Computed values

rev-vdW-DF2 predicts that adsorbed SiHCl<sub>2</sub> on the silicon-terminated (110) surface of Mo<sub>3</sub>Si already bearing 3.0 CO per square nanometer (lateral cell area: 1.35 nm²) has a minimum bond length from adsorbed-species silicon to surface molybdenum of 2.48 Å, a nearest-neighbour distance from adsorbate Si to surface Si of 2.73 Å, a minimum bond length from adsorbed-species hydrogen to surface molybdenum of 1.86 Å, a longest Cl-Si bond length in the adsorbate of 2.12 Å and a d(Si–H) in the adsorbate of 1.69 Å.